{"formula": "sinoite (Si2N2O)", "case": "N vacancy neighboring an O-on-N antisite defect, charge -1, spin 1/2, about C1 symmetry, nucleus: Si with 1 O at 1.63 Å and 3 N at 1.71 to 1.73 Å, 5.26 Å from the atom with the most spin", "xc": "PBEsol on HSE06 geometries", "remark": "the isotropic part lacks core polarization", "isotropic ²⁹Si hyperfine coupling a [MHz]": -33.0, "axial ²⁹Si hyperfine coupling b (A∥ = a + 2b) [MHz]": -2.12}
{"formula": "Si", "case": "Si self-interstitial neighboring a substitutional Sn dopant, charge +1, spin 1/2, about Cs symmetry, nucleus: Si with 5 Si at 2.34 to 2.45 Å, 2.44 Å from the atom with the most spin", "xc": "r²SCAN on HSE06 geometries", "remark": "this charge is never the stable one; the isotropic part lacks core polarization", "isotropic ²⁹Si hyperfine coupling a [MHz]": -47.0, "axial ²⁹Si hyperfine coupling b (A∥ = a + 2b) [MHz]": -2.65}
{"formula": "GaN", "case": "N-site Si, charge 0, spin 1/2, about C1 symmetry, nucleus: Si with 4 Ga at 2.22 to 2.31 Å, part of the defect and with the most spin", "xc": "r²SCAN on HSE06 geometries", "remark": "the isotropic part lacks core polarization", "isotropic ²⁹Si hyperfine coupling a [MHz]": -29.7, "axial ²⁹Si hyperfine coupling b (A∥ = a + 2b) [MHz]": -59.4}
{"formula": "zinc-blende SiGe", "case": "silicon–germanium divacancy, an ordered alloy, charge -2, spin 1, about Cs symmetry, nucleus: Si with 3 Ge at 2.47 to 2.62 Å and 2 Si at 2.77 to 2.79 Å, 4.33 Å from the atom with the most spin", "xc": "PBEsol on HSE06 geometries", "remark": "not a gapped ground state in this method; rough, as it's sensitive to the k-mesh; the isotropic part lacks core polarization", "isotropic ²⁹Si hyperfine coupling a [MHz]": -80.8, "axial ²⁹Si hyperfine coupling b (A∥ = a + 2b) [MHz]": -0.37}
{"formula": "4H-SiC", "sg": "P63mc", "case": "F on C's site next to a vacancy of Si, 4H polytype, charge +1, spin 1, on the hexagonal site of Si and the quasi-cubic site of C, about Cs symmetry, nucleus: Si with 4 C at 1.83 to 1.90 Å, 1.83 Å from the atom with the most spin, mean of 2 alike, the lower in isotropic coupling's size of 2 such", "xc": "r²SCAN on HSE06 geometries", "remark": "the isotropic part lacks core polarization", "isotropic ²⁹Si hyperfine coupling a [MHz]": 9.98, "axial ²⁹Si hyperfine coupling b (A∥ = a + 2b) [MHz]": -0.57}
{"formula": "α-quartz SiO2", "sg": "P3221", "case": "P on O's site, charge 0, spin 1/2, about C1 symmetry, nucleus: Si with 3 O at 1.61 to 1.62 Å and 1 P at 2.17 Å, 2.17 Å from the atom with the most spin, mean of 2 alike", "xc": "HSE06", "remark": "the isotropic part lacks core polarization", "isotropic ²⁹Si hyperfine coupling a [MHz]": 32.1, "axial ²⁹Si hyperfine coupling b (A∥ = a + 2b) [MHz]": -1.06}
{"formula": "beta-Si3N4", "sg": "P63/m, #176", "case": "Si-site C neighboring N-site C, charge 0, spin 1/2, on the N site with 3 Si at a mean 1.73 Å, about Cs symmetry, nucleus: Si with 3 N at 1.73 to 1.75 Å and 1 C at 1.86 Å, 1.86 Å from the atom with the most spin", "xc": "PBEsol on HSE06 geometries", "remark": "the isotropic part lacks core polarization", "isotropic ²⁹Si hyperfine coupling a [MHz]": 34.6, "axial ²⁹Si hyperfine coupling b (A∥ = a + 2b) [MHz]": -1.47}
{"formula": "zircon-type ZrSiO4", "case": "Zr vacancy, charge -3, spin 1/2, about Cs symmetry, nucleus: Si with 4 O at 1.60 to 1.69 Å, 1.69 Å from the atom with the most spin", "xc": "DD-PBE0 on HSE06 geometries", "remark": "this charge is never the stable one; the state is in doubt; the isotropic part lacks core polarization", "isotropic ²⁹Si hyperfine coupling a [MHz]": 32.8, "axial ²⁹Si hyperfine coupling b (A∥ = a + 2b) [MHz]": -0.98}